DFT results

[PBEsol] TiN in Fm-3m, randomly placed Cl atoms on N sites, 5.8 per 100 lattice sites, or 12% of the N sites: closest Cl···Cl contact = 2.70 Å, minimum Cl–N nearest-neighbor distance = 2.79 Å, minimum Cl–Ti nearest-neighbor distance = 2.23 Å, closest N···N contact = 2.85 Å, minimum N–Ti nearest-neighbor distance = 1.88 Å, closest Ti···Ti contact = 2.52 Å
[PBEsol] zirconium nitride (ZrN) in Fm-3m, No. 225, random distribution of Cl on the N sublattice, 12.0 per 100 lattice sites, or 24% of the N sites: closest Cl···Cl contact = 2.86 Å, minimum Cl–N nearest-neighbor distance = 3.02 Å, minimum Cl–Zr nearest-neighbor distance = 2.38 Å, closest N···N contact = 3.04 Å, minimum N–Zr nearest-neighbor distance = 2.07 Å, closest Zr···Zr contact = 2.75 Å
[PBEsol] ditantalum nitride (Ta2N) in P-3m1, No. 164, random distribution of Cl on the N sublattice, 6.1 per 100 lattice sites, or 18% of the N sites (remark: many defects may have changed form on relaxing; not fully relaxed): closest Cl···Cl contact = 2.66 Å, minimum Cl–N nearest-neighbor distance = 2.70 Å, minimum Cl–Ta nearest-neighbor distance = 2.36 Å, closest N···N contact = 2.96 Å, minimum N–Ta nearest-neighbor distance = 2.08 Å, closest Ta···Ta contact = 2.55 Å
[PBEsol] RuAl in Pm-3m, randomly placed Cl atoms on Ru sites, 2.8 per 100 lattice sites, or 6% of the Ru sites: closest Cl···Cl contact = 2.97 Å, minimum Cl–Ru nearest-neighbor distance = 2.49 Å, minimum Cl–Al nearest-neighbor distance = 2.33 Å, closest Ru···Ru contact = 2.85 Å, minimum Ru–Al nearest-neighbor distance = 2.38 Å, closest Al···Al contact = 2.72 Å